MnS (P63mc): calculated and measured properties

Density
- calculated, HSE06: 3.25 g/cm³
- experiment: 3.248 g/cm³ (wurtzite)
- experiment: 3.28 g/cm³ (γ, X-ray density)
- experiment: 3.26 g/cm³ (γ, red, hexagonal)